Simulation summary

DFT-PBEsol predicts that hexagonal CaRh<sub>3</sub>Zn<sub>2</sub> [P6/mmm, No. 191] has a calculated energy gap of 0.00 eV.
hybrid DFT (HSE06) predicts that rhombohedral CuNa<sub>3</sub>Nb<sub>2</sub>O<sub>12</sub>Sb<sub>2</sub> [R-3, No. 148] has a calculated energy gap of 1.34 eV.
DD-r²SCANH with spin-orbit coupling predicts that Ti2Co2GeTe [I-42d] has a calculated energy gap of 1.48 eV.
DD-r²SCANH with spin-orbit coupling gives Ga24IrB7N32 [P1] a calculated energy gap of 1.97 eV.
r²SCANh gives monoclinic Ga<sub>20</sub>O<sub>39</sub>Sn<sub>5</sub>Te [Cm, No. 8] a calculated energy gap of 2.70 eV.
hybrid DFT (HSE06) predicts that MgHfW3O12 [P213] has a calculated energy gap of 5.71 eV.
hybrid DFT (HSE06) predicts that rhombohedral Cu<sub>2</sub>ScSe<sub>2</sub>Te<sub>2</sub>Y [R3m, No. 160] has a calculated energy gap of 1.38 eV.
DFT (r2SCAN) gives Sc3AlO6 [R3] a calculated energy gap of 4.92 eV.